r2SCAN run on interstitial H in amorphous In-Zn oxide (In:Zn = 1:2), charge -1, as a hydroxyl whose O is bonded to In at 2.22 Å, In at 2.23 Å, with the next O 2.38 Å from H (remark: a learned potential made the glass; this method's wavenumbers just missed their lab check) finished: harmonic O-H stretching frequency = 3716 cm^-1, R_O-H = 0.968 angstrom, net charge on H by Bader partitioning = 0.54 e
r2SCAN run on α-quartz silica, boron incorporated on the silicon sublattice, net magnetization 1 μB (q = 0), 0 μB (q = -1) (remark: this method missed its lab check) finished: E(−/0) - E_VBM = 1.08 eV, E_CBM - E(−/0) = 5.53 eV
r2SCAN run on a-InGaZnO4 (cooling rate 270 K/ps), O atom (bonded to 2 In and 1 Ga; 3.30 Å from the defect) at interstitial H (charge +1; as a hydroxyl; nearest metals Zn at 2.4 Å, Zn at 2.5 Å, Ga at 2.6 Å, In at 2.8 Å and Zn at 2.8 Å) (remark: not checked against measurements; a learned potential made the glass; includes a lasting rearrangement of the glass; without the cell's charged background, about 0.2 eV higher per unit of positive charge; with the core hole its sign may differ) finished: O 1s BE shift (initial state only) vs. mean O BE of the defect-free film = 0.38 eV, O 1s BE shift (initial state only, same atom, defective minus pristine) = -0.06 eV
PBEsol (partly with r²SCAN force constants) + T-matrix and Boltzmann transport run on indium phosphide (InP), fluorine in an interstitial position, defects of charge -1 at 1 × 10²⁰ cm⁻³, no scattering by free electrons or holes (remark: the same calculation in r2SCAN missed its lab check on dopants that give free carriers; the defect's scattering is probably a little low) finished: mean phonon-defect scattering rate τ⁻¹ at a frequency of 0.5 THz = 0.046 ns⁻¹, mean phonon-defect scattering rate τ⁻¹ at a frequency of 1 THz = 1.2 ns⁻¹, mean phonon-defect scattering rate τ⁻¹ at a frequency of 1.5 THz = 15 ns⁻¹, mean phonon-defect scattering rate τ⁻¹ at a frequency of 2 THz = 28 ns⁻¹, mean phonon-defect scattering rate τ⁻¹ at a frequency of 3 THz = 22 ns⁻¹